Simulation summary

formula; system; functional; remark; activation barrier relative to the adsorbed state [eV]; transition-state energy relative to the separated reactants [eV]
amorphous HfO2 surface bearing 6.7 OH groups per nm²; reaction O-H* + Mo(NtBu)2(NMe2)2 → O-Mo(NtBu)(NHtBu)(NMe2)2* (Mo(NtBu)2(NMe2)2 = bis(tert-butylimido)bis(dimethylamido)molybdenum), A = 2.39 nm² per cell; ωB97M-V//r²SCAN+rVV10; "r2SCAN+rVV10 missed its lab check on barriers; one patch of a glass that a learned potential made"; 0.70; -1.16